Computed values

ordered Mg0.125Zn0.875Se in F-43m, oxygen in an interstitial position (O_i), ordered alloy by DD-RSH-CAM -> nearest-neighbour O–Se distance, charge state 0 1.79 Å, nearest-neighbour O–Mg distance, charge state -2 1.93 Å